| compound | case | functional | remark | result |
|---|---|---|---|---|
| InGaZnO$_4$ in a low-density amorphous state at 4.75 g/cm³ | O atom (bonded to 2 In and 1 Zn at 1.89 to 2.10 Å), defect-free, quenched sample 5 | r2SCAN meta-GGA | such values missed their lab check; a learned potential made the glass | quadrupole coupling C_Q of ¹⁷O 5.11 MHz; field-gradient asymmetry η 0.35 |
| amorphous indium-gallium oxide (3:1 In:Ga) | O atom (bonded to 2 In and 1 Ga; 2.53 Å from the defect) at interstitial H (charge -1; as a hydroxyl; nearest metals In at 2.6 Å, In at 2.6 Å, In at 3.2 Å, Ga at 3.2 Å and In at 3.3 Å) | LAK on r2SCAN geometries | such values missed their lab check; a learned potential made the glass; it may ionize in a larger cell; metals trap two of the electrons, and in HSE06 such forms are almost never as stable as charge +1; the sign means little, as η is near 1 | quadrupole coupling C_Q of ¹⁷O 3.96 MHz |
| amorphous In-Ga-Zn oxide (In:Ga:Zn = 1:3:2) | O atom (bonded to 1 Ga and 3 Zn; 3.66 Å from the defect) at interstitial H (charge +1; as a hydroxyl; nearest metals Zn at 2.2 Å, Zn at 2.4 Å, Ga at 2.4 Å, Zn at 2.5 Å and Zn at 2.5 Å) | LAK on r2SCAN geometries | such values missed their lab check; a learned potential made the glass | quadrupole coupling C_Q of ¹⁷O -2.99 MHz |
| a-InGaZnO (In:Ga:Zn = 1:3:6) | O atom (bonded to 1 Ga and 2 Zn; 3.62 Å from the defect) at interstitial H (charge -1; as a hydroxyl; nearest metals Zn at 2.3 Å, Zn at 2.4 Å, Ga at 2.4 Å, Zn at 2.7 Å and Zn at 2.9 Å) | LAK on r2SCAN geometries | such values missed their lab check; a learned potential made the glass; metals trap two of the electrons, and in HSE06 such forms are almost never as stable as charge +1 | quadrupole coupling C_Q of ¹⁷O 5.17 MHz |
| a-InGaZnO (In:Ga:Zn = 1:2:1) | O atom (bonded to 1 In and 2 Ga; 3.95 Å from the defect) at an O vacancy holding one H (charge -1; as H on metal; the missing O was bonded to 1 Ga and 3 Zn; nearest metals Zn at 1.7 Å, Zn at 1.8 Å, Zn at 2.3 Å, Ga at 2.8 Å and In at 3.5 Å) | r2SCAN meta-GGA | such values missed their lab check; a learned potential made the glass; metals trap two of the electrons, and in HSE06 such forms are almost never as stable as charge +1 | quadrupole coupling C_Q of ¹⁷O 5.80 MHz; field-gradient asymmetry η 0.62 |
| amorphous In-Ga-Zn oxide (In:Ga:Zn = 3:2:1) | O atom (bonded to 2 In and 1 Zn at 2.01 to 2.10 Å), defect-free, quenched sample 2 | r2SCAN with semicore states | such values missed their lab check; a learned potential made the glass | quadrupole coupling C_Q of ¹⁷O 4.10 MHz |
| a-InGaZnO (In:Ga:Zn = 2:1:2) | O atom (bonded to 1 In, 1 Ga and 1 Zn; to 2 In, 1 Ga and 1 Zn without the defect; 2.99 Å from the defect) at an O vacancy (charge +2; the missing O was bonded to 2 Ga and 1 Zn; nearest metals Zn at 2.1 Å, Ga at 2.3 Å, Ga at 2.8 Å, Zn at 3.1 Å and In at 3.1 Å) | LAK on r2SCAN geometries | such values missed their lab check; a learned potential made the glass | quadrupole coupling C_Q of ¹⁷O -3.34 MHz |
| amorphous In-Ga-Zn oxide (In:Ga:Zn = 3:1:2) | O atom (bonded to 3 In and 1 Zn; 3.05 Å from the defect) at interstitial H (charge -1; as H on metal; nearest metals Zn at 1.7 Å, Zn at 1.7 Å, In at 3.0 Å, In at 3.2 Å and Ga at 3.3 Å) | LAK on r2SCAN geometries | such values missed their lab check; a learned potential made the glass; the structure isn't a minimum in HSE06; usually not the lowest form at this charge; includes a lasting rearrangement of the glass | quadrupole coupling C_Q of ¹⁷O 1.46 MHz |
| amorphous Ga-Zn oxide (Ga:Zn = 5:1) | O atom (bonded to 3 Ga at 1.85 to 1.99 Å) (the higher in coupling of 2 such), defect-free, quenched sample 1 | r2SCAN with semicore states | such values missed their lab check; a learned potential made the glass | quadrupole coupling C_Q of ¹⁷O 5.87 MHz |
| non-crystalline In$_2$O$_3$ | O atom (bonded to 4 In at 2.14 to 2.29 Å), defect-free, quenched sample 3 | LAK on r2SCAN geometries | such values missed their lab check; a learned potential made the glass | quadrupole coupling C_Q of ¹⁷O -1.81 MHz |
| a-InGaZnO (In:Ga:Zn = 4:2:3) | O atom (bonded to 2 In and 2 Zn; to 3 In without the defect; 2.44 Å from the defect) at an O vacancy holding two H (charge 0; as two H on metals; the missing O was bonded to 4 In; nearest metals In at 2.1 Å, In at 2.2 Å, In at 2.6 Å, In at 2.6 Å and In at 3.3 Å) | LAK on r2SCAN geometries | such values missed their lab check; a learned potential made the glass | quadrupole coupling C_Q of ¹⁷O 2.03 MHz |
| a-InGaZnO (In:Ga:Zn = 2:1:1) | O atom (bonded to 3 In; 3.10 Å from the defect) at an O vacancy (charge +2; the missing O was bonded to 2 In and 1 Zn; nearest metals In at 2.5 Å, In at 2.5 Å, Zn at 2.6 Å, Ga at 2.7 Å and Ga at 3.4 Å) | LAK on r2SCAN geometries | such values missed their lab check; a learned potential made the glass | quadrupole coupling C_Q of ¹⁷O 4.34 MHz |
| amorphous indium-zinc oxide (1:3 In:Zn) | O atom (bonded to 1 In and 3 Zn at 1.97 to 2.16 Å) (the higher in coupling of 2 such), defect-free, quenched sample 3 | r2SCAN with semicore states | such values missed their lab check; a learned potential made the glass | quadrupole coupling C_Q of ¹⁷O -1.21 MHz |
| amorphous In-Ga oxide (In:Ga = 1:1) | O atom (bonded to 3 Ga; 2.83 Å from the defect) at an O vacancy holding one H (charge -1; as H on metal; the missing O was bonded to 2 In and 1 Ga; nearest metals Ga at 1.7 Å, In at 2.3 Å, In at 2.4 Å, Ga at 3.1 Å and In at 3.2 Å) | HSE06 on r2SCAN geometries | such values missed their lab check; a learned potential made the glass; metals trap two of the electrons, and in HSE06 such forms are almost never as stable as charge +1 | quadrupole coupling C_Q of ¹⁷O 5.67 MHz |